Computed values

Ta2VIr (Fm-3m), (110) surface; r²SCAN; surface energy γ: 2.80 J m⁻²
Li5MgPb3 (P3m1), (10-10) surface; r²SCAN; surface energy γ: 0.47 J m⁻²